At the r2SCAN+rVV10 level, SnSiGeO₆ (P1) (-3% biaxial strain in the (001) plane) shows a calculated smallest direct gap of 3.803 eV.
At the HSE06 level, ZnSnO₃ (R3m) (+1.2% biaxial strain in the (0001) plane) shows a calculated energy gap of 1.31 eV. In experiments on ZnSnO3 (phase not stated), the band gap is 3.5 eV (1e+20 carriers per cm³).
At the PBEsol level, LaLuO₃ (P3m1) (+2% uniaxial strain along [0001], other dimensions held) (remark: without LO-TO splitting) shows a top zone-centre optical mode of 507 cm-1.
According to r2SCAN+D3(BJ), Ga₄Al₂P₃As₃ (P3m1) (+1% uniaxial strain along [11-20], other dimensions held) has a calculated smallest direct gap of 1.187 eV.
At the LDA level, InAlN₂ (P3m1) (-0.75% biaxial strain in the (0001) plane) shows a strain along the (0001) plane normal of 0.439 %.
At the PBE level, Pt₃Co₅Si₈ (Cm) shows a mean atomic volume of 13.1 Å3/atom.
At the PBE level, Pb₂ZrTiO₆ (P4mm) (-2% uniaxial strain along [001]) shows an E_strain of 0.726 meV atom⁻¹ and an axial stress under uniaxial loading (tensile positive) of -0.710 GPa.
At the r²SCAN level, InGaN₂ (P4/mmm) shows a mean atomic volume of 11.2 Å3/atom.
According to PBEsol, Au8O3S (P-42m) has an effective mass of electrons of 0.60 m0.
At the PET-OMAD-S (machine-learned potential) level, ZnCd₂ (I4/mcm) (remark: without LO-TO splitting) shows a top zone-centre optical mode of 246 cm-1.
At the PET-OMat-S+D3(BJ) (machine-learned potential) level, Ge₃Hf₃N₈ (Pm) (remark: without LO-TO splitting) shows a top zone-centre optical mode of 881 cm-1.
According to PBE, Al4P3As (R3m) (-2% uniaxial strain along [1-100]) has a mean transverse normal strain of 0.508 %.
At the r²SCAN level, ReSnS₂Se₂ (P3m1) shows a magnetization M of 0.37 μ_B/atom.
According to PBE, HfC (P6₃/mmc) (started as wurtzite) has a mean atomic volume of 14.8 Å3/atom.
At the PBEsol level, CrTiNbN₃ (P-3m1) (+3.6% uniaxial strain along [0001]) shows a magnetization M of 0.36 μ_B/atom.
At the LDA level, GaTaO₄ (C2) shows a mean atomic volume of 15.3 Å3/atom.
According to LDA, SiGe₅N₈ (Cc) has a calculated smallest direct gap of 2.844 eV.
According to HSE06@PBE, InLiH2F2 (R3m) (at 4 GPa) has a calculated energy gap of 3.22 eV.
At the HSE06@PBE level, PbPtHfO₄ (I4mm) shows a calculated energy gap of 1.90 eV.
At the PBE+D3(BJ) level, PbZnO₂ (P4/nmm) (+3% biaxial strain in the (001) plane) (remark: doubtful) shows a directionally averaged hole effective mass (harmonic mean) of 0.752 m0.
According to MACE-MPA-0 (machine-learned potential), CoTi (Pm-3m) (on the lattice of CoAl) (remark: without LO-TO splitting) has a top zone-centre optical mode of 212 cm-1.
According to PET-OMAD-S (machine-learned potential), In₂BAs₃ (P3m1) (+1% biaxial strain in the (0001) plane) has a mean atomic volume of 23.5 Å3/atom.
According to SCAN, GaAlAs₂ (P3m1) has an enthalpy of formation of -0.48 eV per atom.
According to PET-OMAD-S (machine-learned potential), CrMoO₆ (P4mm) has a mean atomic volume of 13.6 Å3/atom.
At the MACE-MPA-0 (machine-learned potential) level, Ga₂AlAs₂Sb (P3m1) (remark: without LO-TO splitting) shows a top zone-centre optical mode of 325 cm-1.
At the SevenNet-0 (machine-learned potential) level, a two-dimensional structure of HfVS₄ (+1% biaxial strain in its plane) shows an E_strain of 1.275 meV atom⁻¹ and an average in-plane stress σ2D (+ tensile, − compressive) of 0.575 N/m.
At the PBE level, Cs₃BiSbBr₉ (P3m1) (+1.2% uniaxial strain along [1-100]) shows a directionally averaged hole effective mass (harmonic mean) of 1.424 m0, an E_strain of 0.155 meV atom⁻¹ and an axial stress under uniaxial loading (tensile positive) of 0.123 GPa.
At the PBE level, In₅AlP₆ (Pm) (+0.5% biaxial strain in the (001) plane) shows an E_strain of 0.527 meV atom⁻¹ and an avg. in-plane stress (+ = tension) of 0.673 GPa.
At the PBEsol level, Ti₃Ni₃Ga₂B (Amm2) (+2% biaxial strain in the (001) plane, other dimensions held) shows a DOS within ~0.2 eV of EF of 0.797 states/eV per atom, an E_strain of 9.105 meV atom⁻¹ and an avg. in-plane stress (+ = tension) of 5.576 GPa.
According to LDA, CaMnAsBi (I4/mmm) (+3% biaxial strain in the (001) plane) has a magnetization M of 0.00 μ_B/atom.
At the PBE level, InAl₂Sb₃ (I-4m2) shows a min. optical phonon freq. at Γ (imag. as negative) of 45.47 cm-1.
At the rVV10 level, Pb2Ge2Se3Te3 (Cm) (-1.5% biaxial strain in the (001) plane) shows a length of lattice vector a of 19.33 Å, a b-axis lattice constant of 4.144 Å, a unit cell dimension c of 7.521 Å, a ρ_calc of 6.666 g/cm³, a mean nearest-neighbour distance of 2.826 Å and a shortest Te–neighbor distance in the first coordination shell of 2.813 Å.